Calculated properties

* Rb2KHg2F7 (I4/mmm, no. 139): r²SCAN modulus of the potassium nuclear quadrupole coupling e²Qq/h 0.627 MHz, highest K NQR frequency 0.313 MHz
* HfZrB4 (Immm, no. 71): r²SCAN modulus of the zirconium nuclear quadrupole coupling e²Qq/h 17.7 MHz, highest Zr NQR frequency 5.29 MHz, electric field gradient Vzz at B 0.09 ×10²¹ V/m², ηQ(B) 0.13, modulus of the boron nuclear quadrupole coupling e²Qq/h 0.089 MHz, highest B NQR frequency 0.045 MHz
* LiSc(CN2)2 (Pbcn): r²SCAN modulus of the scandium nuclear quadrupole coupling e²Qq/h 7.29 MHz, highest Sc NQR frequency 1.55 MHz, electric field gradient Vzz at C -4.21 ×10²¹ V/m², ηQ(C) 0.02
* Dy7Co4InGe12 (P4/m, no. 83): r²SCAN modulus of the indium nuclear quadrupole coupling e²Qq/h 200 MHz, highest In NQR frequency 33.3 MHz
* BiTiS2 (P3m1, no. 156): r2SCAN+rVV10 modulus of the titanium nuclear quadrupole coupling e²Qq/h 15.1 MHz, highest Ti NQR frequency 3.23 MHz
* C8H12MnN2O4S (Pmc2_1, no. 26): r2SCAN+rVV10 modulus of the manganese nuclear quadrupole coupling e²Qq/h 19.4 MHz, highest Mn NQR frequency 5.31 MHz, electric field gradient Vzz at S 0.82 ×10²¹ V/m², ηQ(S) 0.57, modulus of the sulfur nuclear quadrupole coupling e²Qq/h 1.37 MHz, highest S NQR frequency 0.724 MHz
* LaAg2GaAl (P4/nmm, no. 129): r²SCAN modulus of the gallium nuclear quadrupole coupling e²Qq/h 22.7 MHz, highest Ga NQR frequency 11.3 MHz, electric field gradient Vzz at Al 0.19 ×10²¹ V/m², ηQ(Al) 0.00, modulus of the aluminum nuclear quadrupole coupling e²Qq/h 0.656 MHz, highest Al NQR frequency 0.197 MHz
* CsCaMn2Br8 (P-3, no. 147): r2SCAN+U+rVV10 modulus of the calcium nuclear quadrupole coupling e²Qq/h 0.458 MHz, highest Ca NQR frequency 0.098 MHz, electric field gradient Vzz at Mn -0.46 ×10²¹ V/m², ηQ(Mn) 0.00, modulus of the manganese nuclear quadrupole coupling e²Qq/h 3.65 MHz, highest Mn NQR frequency 1.10 MHz
* MgRh2ZnGa2 (P-3m1, no. 164): r²SCAN modulus of the gallium nuclear quadrupole coupling e²Qq/h 8.60 MHz, highest Ga NQR frequency 4.30 MHz
* C6H6MnO6S (Pnma, no. 62): r2SCAN+rVV10 modulus of the sulfur nuclear quadrupole coupling e²Qq/h 25.8 MHz, highest S NQR frequency 13.2 MHz
* LaNiC (P-1, no. 2): r²SCAN modulus of the nickel nuclear quadrupole coupling e²Qq/h 42.6 MHz, highest Ni NQR frequency 23.9 MHz, electric field gradient Vzz at C -3.70 ×10²¹ V/m², ηQ(C) 0.50
* Ba2Pd4GeAs3 (P-4m2): r²SCAN modulus of the germanium nuclear quadrupole coupling e²Qq/h 60.5 MHz, highest Ge NQR frequency 10.1 MHz